Cd2MgTe3 (space group #9), substitutional Ag impurity at the Cd site (site 2 of 2), 1 in 12
functional: MACE-MPA-0 (machine-learned potential)
energy of substitution: 0.5 eV

Mg2Ca6Sr (space group #123), substitutional Y impurity at the Ca site (site 2 of 3), 1 in 24
functional: HSE06
energy of substitution: 0.4 eV

Ti3Nb2VN6 (space group Pmm2), Bi substituting for Nb (site 1 of 2), 1 in 8
functional: PET-OMat-S (machine-learned potential)
energy of substitution: 6.2 eV

Al6C3N2 (space group R-3m), Co substituting for Al (next to 3 C), 1 in 18
functional: PBEsol
energy of substitution: 2.6 eV